Relaxed structures from a DFT study of CH3CCH adsorbed on Ir(100)

They can include metastable forms and reference structures, such as a clean host or a free molecule. Learned potentials proposed many of the starting structures, and made any amorphous part.

A slab (C3H4Ir80), relaxed in rev-vdW-DF2 with the first 48 atoms held:
87
Lattice="10.9144 0 0 0 10.9144 0 0 0 25" pbc="T T F"
Ir 0 0 6
Ir 2.729 0 6
Ir 5.457 0 6
Ir 8.186 0 6
Ir 0 2.729 6
Ir 2.729 2.729 6
Ir 5.457 2.729 6
Ir 8.186 2.729 6
Ir 0 5.457 6
Ir 2.729 5.457 6
Ir 5.457 5.457 6
Ir 8.186 5.457 6
Ir 0 8.186 6
Ir 2.729 8.186 6
Ir 5.457 8.186 6
Ir 8.186 8.186 6
Ir 1.364 1.364 7.929
Ir 4.093 1.364 7.929
Ir 6.822 1.364 7.929
Ir 9.55 1.364 7.929
Ir 1.364 4.093 7.929
Ir 4.093 4.093 7.929
Ir 6.822 4.093 7.929
Ir 9.55 4.093 7.929
Ir 1.364 6.822 7.929
Ir 4.093 6.822 7.929
Ir 6.822 6.822 7.929
Ir 9.55 6.822 7.929
Ir 1.364 9.55 7.929
Ir 4.093 9.55 7.929
Ir 6.822 9.55 7.929
Ir 9.55 9.55 7.929
Ir 0 0 9.859
Ir 2.729 0 9.859
Ir 5.457 0 9.859
Ir 8.186 0 9.859
Ir 0 2.729 9.859
Ir 2.729 2.729 9.859
Ir 5.457 2.729 9.859
Ir 8.186 2.729 9.859
Ir 0 5.457 9.859
Ir 2.729 5.457 9.859
Ir 5.457 5.457 9.859
Ir 8.186 5.457 9.859
Ir 0 8.186 9.859
Ir 2.729 8.186 9.859
Ir 5.457 8.186 9.859
Ir 8.186 8.186 9.859
Ir 1.364 1.364 11.832
Ir 4.093 1.365 11.825
Ir 6.822 1.364 11.809
Ir 9.55 1.365 11.825
Ir 1.364 4.088 11.827
Ir 4.086 4.099 11.816
Ir 6.822 4.096 11.822
Ir 9.557 4.099 11.816
Ir 1.364 6.822 11.818
Ir 4.091 6.822 11.814
Ir 6.822 6.823 11.817
Ir 9.552 6.822 11.815
Ir 4.086 9.543 11.814
Ir 6.822 9.549 11.823
Ir 9.557 9.543 11.814
Ir 1.364 9.556 11.826
Ir 2.735 2.733 13.644
Ir 10.909 2.733 13.645
Ir 2.731 5.459 13.64
Ir 5.453 5.468 13.638
Ir 8.19 5.468 13.638
Ir 10.912 5.459 13.64
Ir 2.731 8.184 13.64
Ir 5.453 8.175 13.639
Ir 8.19 8.175 13.639
Ir 10.912 8.184 13.64
Ir 2.736 10.91 13.643
Ir 10.907 10.91 13.643
Ir 5.469 -0.001 13.696
Ir 8.173 -0.001 13.696
Ir 5.474 2.731 13.691
Ir 8.169 2.731 13.691
C 6.821 0.656 15.166
C 6.823 2.105 15.21
H 6.82 0.091 16.113
H 6.838 3.905 16.422
C 6.82 2.814 16.537
H 5.92 2.531 17.109
H 7.702 2.508 17.127

A slab (C3H4Ir80), relaxed in rev-vdW-DF2 with the first 48 atoms held:
87
Lattice="10.9144 0 0 0 10.9144 0 0 0 25" pbc="T T F"
Ir 0 0 6
Ir 2.729 0 6
Ir 5.457 0 6
Ir 8.186 0 6
Ir 0 2.729 6
Ir 2.729 2.729 6
Ir 5.457 2.729 6
Ir 8.186 2.729 6
Ir 0 5.457 6
Ir 2.729 5.457 6
Ir 5.457 5.457 6
Ir 8.186 5.457 6
Ir 0 8.186 6
Ir 2.729 8.186 6
Ir 5.457 8.186 6
Ir 8.186 8.186 6
Ir 1.364 1.364 7.929
Ir 4.093 1.364 7.929
Ir 6.822 1.364 7.929
Ir 9.55 1.364 7.929
Ir 1.364 4.093 7.929
Ir 4.093 4.093 7.929
Ir 6.822 4.093 7.929
Ir 9.55 4.093 7.929
Ir 1.364 6.822 7.929
Ir 4.093 6.822 7.929
Ir 6.822 6.822 7.929
Ir 9.55 6.822 7.929
Ir 1.364 9.55 7.929
Ir 4.093 9.55 7.929
Ir 6.822 9.55 7.929
Ir 9.55 9.55 7.929
Ir 0 0 9.859
Ir 2.729 0 9.859
Ir 5.457 0 9.859
Ir 8.186 0 9.859
Ir 0 2.729 9.859
Ir 2.729 2.729 9.859
Ir 5.457 2.729 9.859
Ir 8.186 2.729 9.859
Ir 0 5.457 9.859
Ir 2.729 5.457 9.859
Ir 5.457 5.457 9.859
Ir 8.186 5.457 9.859
Ir 0 8.186 9.859
Ir 2.729 8.186 9.859
Ir 5.457 8.186 9.859
Ir 8.186 8.186 9.859
Ir 1.369 1.369 11.816
Ir 4.094 1.361 11.82
Ir 6.827 1.359 11.826
Ir 9.557 1.361 11.824
Ir 1.369 4.09 11.811
Ir 4.096 4.09 11.816
Ir 6.824 4.093 11.819
Ir 9.549 4.093 11.818
Ir 1.362 6.825 11.813
Ir 4.096 6.817 11.812
Ir 6.816 6.816 11.815
Ir 9.545 6.823 11.819
Ir 6.824 9.542 11.825
Ir 9.553 9.546 11.823
Ir 1.363 9.557 11.82
Ir 4.094 9.551 11.819
Ir 2.722 0.003 13.64
Ir 5.444 0 13.638
Ir 0.007 2.737 13.637
Ir 2.729 2.729 13.639
Ir 5.455 2.731 13.641
Ir 8.186 2.743 13.637
Ir 0.004 5.444 13.634
Ir 2.729 5.456 13.634
Ir 5.457 5.457 13.639
Ir 8.183 5.464 13.639
Ir 0.04 8.147 13.641
Ir 2.741 8.182 13.635
Ir 5.45 8.179 13.638
Ir 8.139 0.057 13.744
Ir 8.21 8.18 13.703
Ir 10.913 10.889 13.701
C 8.683 9.438 15.225
C 9.69 10.439 15.277
H 8.096 9.264 16.141
H 10.262 1.285 16.41
C 9.974 0.237 16.575
H 10.814 10.648 17.082
H 9.098 0.206 17.243
